We ran r2SCAN meta-GGA on La8GaAl2 [#12] and found that its interband ε2 (3 eV) is 11 and its interband ε2 (5 eV) is 4.9.